According to r2SCAN, Au/GaAs junction, Au(001) on GaAs(001), with Te_As at the interface (0.78×10¹⁴ per cm²) (remark: an idealized interface; this method failed its lab check on Si and Ge) has a ΔΦ$_{Bn}$ (doped − undoped) of -0.14 eV. At the HSE06 level, interfacial Ru_Ni in NiSi(100)/Si(111) (1.3×10¹⁴ per cm²) (remark: an idealized interface; the same calculation in r2SCAN failed its lab check) shows a ΔΦ$_{Bn}$ (doped − undoped) of 0.12 eV. According to r2SCAN, ScSi(010)/Si(001) contact with Bi dopant atoms on interfacial Si sites (0.42×10¹⁴ per cm²) (remark: the Fermi level reaches a band edge; an idealized interface; this method failed its lab check) has a ΔΦ$_{Bn}$ (doped − undoped) of 0.00 eV. According to r2SCAN, NiGe(212)/Ge(001) contact with In dopant atoms on interfacial Ge sites (0.78×10¹⁴ per cm²) (remark: the Fermi level reaches a band edge; an idealized interface; this method failed its lab check) has a ΔΦ$_{Bn}$ (doped − undoped) of 0.00 eV. At the r2SCAN level, germanium replacing silicon at the interface between CoSi$_{2}$(001) and Si(001), with half a layer of cobalt (1.69×10¹⁴ per cm²) (remark: an idealized interface; this method failed its lab check) shows a ΔΦ$_{Bn}$ (doped − undoped) of -0.01 eV. According to r2SCAN, interfacial Ti_Ni in NiSi(100)/Si(111) (1.3×10¹⁴ per cm²) (remark: another sort of site lies lower; an idealized interface; this method failed its lab check) has a ΔΦ$_{Bn}$ (doped − undoped) of 0.02 eV. According to HSE06, TiSi(010)/Si(110) contact with P dopant atoms on interfacial Si sites (1.59×10¹⁴ per cm²) (remark: an idealized interface; the same calculation in r2SCAN failed its lab check) has a ΔΦ$_{Bn}$ (doped − undoped) of -0.02 eV. At the r2SCAN level, Sn in place of Si at the interface of Ti5Si3(0001) on Si(111) (0.65×10¹⁴ per cm²) (remark: another sort of site lies lower; an idealized interface; this method failed its lab check) shows a ΔΦ$_{Bn}$ (doped − undoped) of -0.03 eV. According to r2SCAN, C49-TiSi$_{2}$(021)/Si(110) interface with Te substituted for Si (0.6×10¹⁴ per cm²) (remark: an idealized interface; this method failed its lab check) has a ΔΦ$_{Bn}$ (doped − undoped) of -0.12 eV. According to r2SCAN, Si(111)/NiSi$_{2}$(111) heterointerface of type B with Al atoms occupying Si sites (0.49×10¹⁴ per cm²) (remark: the Fermi level reaches a band edge; an idealized interface; this method failed its lab check) has a ΔΦ$_{Bn}$ (doped − undoped) of 0.02 eV. At the r2SCAN level, TiN contact, (111) face, on the (0001) face of 4H-SiC, with boron on silicon sites at the interface (3.05×10¹⁴ per cm²) (remark: the Fermi level reaches a band edge; an idealized interface; this method failed its lab check on Si and Ge) shows a ΔΦ$_{Bn}$ (doped − undoped) of 0.91 eV. According to HSE06, NiSi(100)/Si(111) contact with Sb dopant atoms on interfacial Si sites (1.3×10¹⁴ per cm²) (remark: an idealized interface; the same calculation in r2SCAN failed its lab check) has a ΔΦ$_{Bn}$ (doped − undoped) of -0.02 eV. At the r2SCAN level, arsenic replacing silicon at the interface of C54 TiSi$_{2}$(010) on Si(001) (0.67×10¹⁴ per cm²) (remark: an idealized interface; this method failed its lab check) shows a ΔΦ$_{Bn}$ (doped − undoped) of 0.01 eV. At the r2SCAN level, Be in place of Ga at the interface of Pt(001) on GaAs(001) (1.56×10¹⁴ per cm²) (remark: a nearly equal site gives another shift; a lone dopant may differ; an idealized interface; this method failed its lab check on Si and Ge) shows a ΔΦ$_{Bn}$ (doped − undoped) of -0.04 eV. According to r2SCAN, C54-TiSi$_{2}$(010)/Si(001) interface with interstitial F (1.35×10¹⁴ per cm²) (remark: another sort of site lies lower; an idealized interface; this method failed its lab check) has a ΔΦ$_{Bn}$ (doped − undoped) of -0.08 eV. According to r2SCAN, P in place of Si at the interface of TiN(001) on Si(001) (0.67×10¹⁴ per cm²) (remark: an idealized interface; this method failed its lab check) has a ΔΦ$_{Bn}$ (doped − undoped) of -0.14 eV.